* K4Sb2S7 (Fmm2): r²SCAN+rVV10 atomic volume 29.4 Å³ per atom
* orthorhombic K₂SnBr₆ (potassium hexabromostannate) (Pnnm, no. 58): r²SCAN+rVV10 magnetic moment per atom 0.00 μ_B/atom